Simulation summary

compound  system  method  remark  stable charge with the Fermi level at the VBM of Ge [e]  stable charge with the Fermi level at the CBM of Ge [e]
Ge dangling bond back-bonded to two Ge and one O near the GeO₂/Ge(001) interface  d_int = 0.8 Å (in Ge, from interface #1)  TASK  one site in one model; shallow levels aren't counted  0.00  -1